{"formula": "α-Al2O3", "sg": "R-3c", "case": "Cl-vacancy pair (Cl_{O}–V_{O}), charge 0, spin 1/2, about C1 symmetry, nucleus: Al with 5 O at 1.86 to 2.05 Å, 2.43 Å from the atom with the most spin", "xc": "r2SCAN on HSE06 geometries", "quadrupole coupling eQVzz/h of ²⁷Al [MHz]": -12.9, "net spin on the atom (in its Voronoi cell) [electrons]": 0.195}
{"formula": "amorphous SiO2 with 4.1×10¹⁴ OH/cm²", "case": "reaction [C2H3O2]* + Ru(acac)2(CO)2 → [C2H3O2]Ru(acac)2(CO)* + CO (Ru(acac)2(CO)2 = bis(acetylacetonato)dicarbonylruthenium) at a full inhibitor layer of acetic acid (bound by AcOH + OH* → C2H3O2* + H2O; 3.4 per nm²), 1.45 nm² cell, gas at 10 Pa", "xc": "transition-state theory on HSE06-D3(BJ)//r2SCAN+rVV10", "remark": "not checked against measurements; an unconfirmed saddle; crowded by its periodic images; one patch of a glass that a learned potential made; the slab has a lower form; with estimated vibrations", "log10 of the rate constant of the reaction from the adsorbed state in s⁻¹ (250 °C)": -10.7}
{"formula": "α-SnO", "sg": "P4/nmm", "case": "oxygen divacancy (V_{O}–V_{O}), charge 0", "xc": "DFT (r2SCAN)", "remark": "such values missed their lab check, which had only other elements", "initial-state Sn 3d binding-energy shift from the perfect crystal (mean over 2 atoms 1.6 Å from the defect's centre) [eV]": -0.20, "initial-state Sn 3d binding-energy shift from the perfect crystal (mean over 4 atoms 3.2 Å from the defect's centre) [eV]": 0.09}
{"formula": "amorphous indium gallium zinc oxide with an atomic ratio of In:Ga:Zn = 5:1:3", "case": "In atom (neighbours O at 2.04, 2.07, 2.12 and 2.17 Å; nearest metal Zn at 2.95 Å; 2.57 Å from the defect) at an O vacancy (charge +1; the missing O was bonded to 4 In; nearest metals In at 2.0 Å, In at 2.3 Å, In at 2.4 Å, In at 2.6 Å and In at 3.7 Å)", "xc": "HSE06 on r2SCAN geometries", "remark": "a learned potential made the glass; it may ionize in a larger cell; this form is never the stable one in HSE06", "net s spin on the atom (in its PAW sphere) [electrons]": 0.002, "net p spin on the atom (in its PAW sphere) [electrons]": 0.001, "net d spin on the atom (in its PAW sphere) [electrons]": 0.001}